{"compound": "α-quartz SiO2", "space_group": "P3_221", "system": "aluminum-fluorine pair (Al_{Si}–F_{i}), charge +1, spin 1/2, about C1 symmetry, nucleus: O with 1 Si at 1.62 Å and 1 Al at 1.69 Å, 2.63 Å from the atom with the most spin", "method": "hybrid DFT (HSE06)", "remark": "a lower, rearranged state exists; HSE06, which gave the structure, may spread the hole too far", "¹⁷O isotropic hyperfine coupling constant [MHz]": -17.7, "anisotropic ¹⁷O hyperfine coupling constant b (A∥ = a + 2b) [MHz]": -46.8, "¹⁷O quadrupole coupling constant [MHz]": 5.61, "EFG asymmetry parameter η": 0.38, "site spin magnetisation (Voronoi-cell integration) [electrons]": 0.286, "integrated s spin density inside the atomic PAW sphere [electrons]": 0.004}